[r2SCAN+rVV10] TaMoSe4 (space group P-6m2): real permittivity ε′ at 633 nm = 14, Im(ε) at 633 nm = 5.5
[r2SCAN] LaTcSiN (space group P4/nmm): real permittivity ε′ at 633 nm = 8.1, Im(ε) at 633 nm = 12